First-principles data

La2CoCuN [P4/mmm]
functional: r²SCAN
reflectance (450 nm): 46 %
reflectance (550 nm): 51 %
reflectance (633 nm): 52 %
reflectance (650 nm): 51 %

palladium aluminum telluride PdAlTe2 [R3m]
functional: r2SCAN+rVV10
volume: 25.4 Å³/atom